With r²SCAN, we obtain for hexagonal HoNiCu4 (11-21) (No. 187) (spin-restricted) an E_vac − EF of 4.04 eV.